Computed values

r2SCAN predicts that InGa5 (Cmmm) has a density of 6.62 g/cm3.

Experimentally, MgSe (rock salt, Fm-3m) has a density of 4.2 g/cm³. r²SCAN+rVV10 predicts that MgSe (R-3m) (remark: elastically unstable) has a density of 2.95 g/cm3.